Computed values

unsaturated Si bond on an Si atom bonded to one Ge, one O and one Si near the interface of HfO2/SiO2 on Si0.75Ge0.25(001) with the in-plane lattice constant of Si, 0.6 Å into the Si0.75Ge0.25 from interface 1, the upper (001) face of Si0.75Ge0.25 against SiO2, total charge -1, reaction: Si-H + H in a bond of the channel → bare Si + H2 / HISS (remark: one path at one site in one model; the bonds that change differ from those named; an end point may not be fully relaxed; the same calculation in HSE06 missed its lab check) / energy change of the reaction (products minus reactants) -1.02 eV
trivalent carbon defect bonded to three silicon atoms near the interface of SiO2 on the polar faces of 4H-SiC, 0.8 Å into the 4H-SiC from interface 2, the C face, (000-1), of 4H-SiC against SiO2, total charge 0, reaction: C• + H2 → C-H + H / LC-ωPBE (remark: one path at one site in one model; the H2 is bound to the site; the released atom ends up bonded, not free; the same calculation in HSE06 missed its lab check) / energy change of the reaction (products minus reactants) -1.13 eV